{"compound": "Ni9Pb2Ge", "space_group": "P-3m1", "method": "r2SCAN", "Ni₃Ge–Ni₃Pb mixing energy (Pm-3m endmembers as reference) [meV atom⁻¹]": 26.49}